Simulation summary

crystal; symmetry; system; functional; remark; result
Cu2ZnSnS3Se; P1; +2% uniaxial strain along [010], other dimensions held; PBEsol; without LO-TO splitting; highest optical phonon frequency at Γ 318 cm⁻¹
Y₄Al₂O (yttrium aluminum oxide); I4/mmm; on the lattice of Y4In2O; r²SCAN; doubtful: the average over energy may be far from the value at the Fermi level itself, and can even change the other way; density of states within about 0.2 eV of the Fermi energy 0.395 states/eV per atom
LiYTe₂ (lithium yttrium telluride); P3̄m1; -; PBEsol; -; static εr 20
LuWO4; P2/c; at 5 GPa; HSE06; doubtful: the run may have ended in a false, metastable or unconverged electronic or spin state; computed electronic band gap 0.0 eV
Nb₂CSb MAX phase; -; -; PBEsol; without LO-TO splitting; highest optical phonon frequency at Γ 617 cm⁻¹
WPd3; I4/mmm; at 5 GPa; MACE-MPA-0 (machine-learned potential); without LO-TO splitting; highest optical phonon frequency at Γ 202 cm⁻¹
Nb-Mo-Rh compound Nb₂MoRh; Fm3̄m; -; PBEsol; -; ΘD (elastic) 384.5 K
Ba₂MnO₃ (barium manganese oxide); Immm; on the lattice of Sr2MnO3; r²SCAN; -; "density of states within about 0.2 eV of the Fermi energy 0.121 states/eV per atom; spin polarisation of the electronic states near the Fermi level 24.04 %; largest single-site spin moment (m_max) 2.975 Bohr magnetons"
Zr-Zn compound Zr₂Zn; I4/mmm; -; HSE06; -; softest optical mode frequency at q = 0 (negative if unstable) 159.5 cm⁻¹
PbMg₄SeTe₄; I4/mmm; at 6 GPa; r²SCAN; -; computed Eg (direct) 1.177 eV
LaCuAgGe₂ (lanthanum copper silver germanide); I4̄m2; -; r2SCAN+rVV10; -; cell volume per atom 19 Å³/atom
ordered Sc₀.₂₅In₀.₂₅Al₀.₅N; P2/m; at 6 GPa; DD-r2SCANH; -; computed electronic band gap 3.2 eV